Ti9ZnIn2 [P4/mmm, no. 123], neutral titanium vacancy (V_Ti) (site 4 of 4), calculated in a cell of 24 atoms; r²SCAN; near-Fermi-level density of states (DOS, window half-width ≈ 0.4 eV) 1.247 states/eV per atom
α-ThSi2-type LaGe2 [I41/amd, no. 141], aluminum replacing germanium (Al_Ge), 1 of 20 replaced; HSE06; near-Fermi-level density of states (DOS, window half-width ≈ 0.4 eV) 0.340 states/eV per atom
Sn4S5SeTe2 [Pm], As substituting for S (site 5 of 5), 1 in 10; optPBE-vdW; near-Fermi-level density of states (DOS, window half-width ≈ 0.4 eV) 0.244 states/eV per atom
LaTiGe3 [P63/mmc, no. 194], neutral lanthanum vacancy (V_La), calculated in a cell of 30 atoms; HISS; near-Fermi-level density of states (DOS, window half-width ≈ 0.4 eV) 0.175 states/eV per atom
Ti6Rh7Al16 [Fm-3m, no. 225], nickel replacing rhodium (Ni_Rh) (site 1 of 2), 1 of 7 replaced; vdW-DF-cx; near-Fermi-level density of states (DOS, window half-width ≈ 0.4 eV) 0.510 states/eV per atom
Ca4In2O [I41/amd, no. 141], strontium replacing calcium (Sr_Ca) (13-fold site), 1 of 16 replaced; r²SCAN+rVV10; near-Fermi-level density of states (DOS, window half-width ≈ 0.4 eV) 0.297 states/eV per atom
NbMoS2Se2 [Pm, no. 6], arsenic replacing selenium (As_Se) (site 4 of 4), 1 of 8 replaced; HSE06+D3(BJ) (remark: doubtful: this method may have relaxed the cell to another structure than the given one); near-Fermi-level density of states (DOS, window half-width ≈ 0.4 eV) 0.258 states/eV per atom
Ta2MoRh9 [P4/mmm]; r²SCAN; near-Fermi-level density of states (DOS, window half-width ≈ 0.4 eV) 0.595 states/eV per atom